We ran ωB97M-V with measured sublimation enthalpies on the reaction Ir(hfac)(CO)2(g) + 1/2 SiH(CH3)3(g) → Ir(s) + 1/2 Si(CH3)3(OC(CF3)(CHC(CF3)(O)))(g) + 1/2 Hhfac(g) + 2 CO(g) (Hhfac: hexafluoroacetylacetone (enol), hfac: hexafluoroacetylacetonate) (remark: this method missed its lab check) and found that its ΔH_rxn(298 K) is 0.08 eV. We ran CCSD(T) with measured sublimation enthalpies and rev-vdW-DF2's formation energy of the solid on the reaction 3 MoBr4(g) + 5 SiH3CH3(g) → Mo3Si(s) + 4 SiHBr3(g) + 11/2 H2(g) + 5 CH3(g) and found that its ΔH_rxn(298 K) is -0.64 eV. We ran ωB97M(2) with measured sublimation enthalpies and rev-vdW-DF2's formation energy of the solid on the reaction 2 Ni(PF3)4(g) + 3/2 [AlCl3]2(g) + 9/2 H2(g) → Ni2Al3(s) + 8 PF3(g) + 9 HCl(g) (remark: the same calculation in ωB97M-V missed its lab check) and found that its ΔH_rxn(298 K) is 15.68 eV. We ran CCSD(T) with measured sublimation enthalpies on the reaction Ni(Me-amd)2(g) + Al(C2H5)3(g) → Ni(s) + Al(Me-amd)(C2H5)2(g) + CH3NC(CH3)NCH2(g) + C2H6(g) (Me-amd: N,N'-dimethylacetamidinate) and found that its ΔH_rxn(298 K) is -1.66 eV. We ran ωB97M-V with measured sublimation enthalpies and rev-vdW-DF2's formation energy of the solid on the reaction Co(CO)4(g) + SiHCl3(g) + H2(g) → CoSi(s) + 4 CO(g) + 3 HCl(g) (remark: this method missed its lab check) and found that its ΔH_rxn(298 K) is 1.11 eV. When the reaction Ti(N(CH3)2)4(g) + 9/4 [AlH(CH3)2]2(g) → Al3Ti(s) + 3/2 Al(CH3)3(g) + 4 CH3NCH2(g) + 2 H2(g) + 9/2 CH4(g) is calculated with CCSD(T) with measured sublimation enthalpies and rev-vdW-DF2's formation energy of the solid, the ΔH_rxn(298 K) is 3.15 eV. We ran ωB97M-V with measured sublimation enthalpies and rev-vdW-DF2's formation energy of the solid on the reaction Sc(acac)3(g) + SiH4(g) → ScSi(s) + 9/4 CH3C(O)CHCCH2(g) + 15/4 CO(g) + 23/4 H2(g) (acac: acetylacetonate) (remark: this method missed its lab check) and found that its ΔH_rxn(298 K) is 12.81 eV. When the reaction Cu(hfac)(cod)(g) + 3 Al(CH3)3(g) → CuAl2(s) + Al(hfac)(CH3)2(g) + cod(g) + 7/8 CH3CCH(g) + 35/8 CH4(g) (cod: 1,5-cyclooctadiene, hfac: hexafluoroacetylacetonate) is calculated with ωB97M-V with measured sublimation enthalpies and rev-vdW-DF2's formation energy of the solid (remark: this method missed its lab check), the ΔH_rxn(298 K) is -2.52 eV.